First-principles data

Within r²SCAN, the (1 0 2) face of Au2Pb (space group Pbcn) is found to have a surface energy of 0.64 J/m².
The (21-30) face of Zr3Tc2Ga3B (space group P63/mcm) was studied in r²SCAN, where its surface energy equals 1.96 J/m².
Within r2SCAN+rVV10, the (3 1 1) face of Sc2RePt (space group Fm-3m) is found to have a surface energy of 1.96 J/m².
The (10-11) face of MgAuGa (space group P-62m) was studied in r²SCAN, where its surface energy equals 0.84 J/m².
Within r2SCAN+rVV10, the (0 0 1) face of BaTe2O7 (space group I4/mmm) is found to have a surface energy of 0.08 J/m².
Within GGA-PBE, the (0 0 1) face of ThNi2Si2 (space group I4/mmm) (non-spin-polarized) is found to have a surface energy of 1.82 J/m².
Within r2SCAN+rVV10, the (1 0 0) face of TlPb2Cl2F5 (space group C2/m) (remark: perhaps lowered by a distortion) is found to have a surface energy of 0.22 J/m².
The (1 1 0) face of ThPtSi (space group I41md) was studied in r2SCAN+rVV10, where its surface energy equals 1.73 J/m².